Simulation summary

Ba6Bi2SbAt3 (C2/m) by r²SCAN+rVV10 -> magnitude of the Sb quadrupole coupling constant 62.7 MHz, highest-frequency Sb NQR line 18.8 MHz